Computed values

Calculations on MoMnB2 [I41md] with MACE-MPA-0 (machine-learned potential) yield a formation energy per atom of -0.48 eV/atom.

With SevenNet-0 (machine-learned potential), we obtain for ZrSi2N4 [I-42d] an average volume per atom of 10.8 Å³ per atom.